Calculated properties

When Mn₂HgCd (I4/mmm, No. 139) is calculated with r2SCAN, the B0 is 77 GPa.
When GaSn₃S₇ (R-3, No. 148) is calculated with r2SCAN+rVV10, the magnetic moment per atom is 0.00 μB/atom.
We ran r2SCAN+rVV10 on B2SeS2 (I-42d) and found that its theoretical VBM–CBM gap is 2.90 eV.
When scandium sesquitelluride (P-31m, No. 162) is calculated with r2SCAN+rVV10, the theoretical minimum direct band gap is 0.90 eV.